DFT results

## interstitial O near the interface of Al2O3 on cation-terminated In0.5Ga0.5As(001), 0.7 Å into the In0.5Ga0.5As from interface 2, the lower cation-terminated (001) face of In0.5Ga0.5As against Al2O3, bonded to 1 As + 1 In at charge +2, bonded to 1 Al + 1 Ga + 1 In at charge -2
r2SCAN results
remark: one site in one model; one charge is only metastable; the same calculation in HSE06 missed its lab check
+1/0 CTL relative to the In0.5Ga0.5As VBM: -0.56 eV